Crystal	Space group	Theory	Computed smallest direct gap [eV]	Shear modulus (Hill average) [GPa]	Young's modulus (Hill average) [GPa]	Elastic constant C11 [GPa]	Elastic constant C12 [GPa]	Elastic constant C13 [GPa]
KLuTe2	P6_3/mmc	CAM-B3LYP+SOC	5.366	18.81	46.80	61.82	18.33	15.39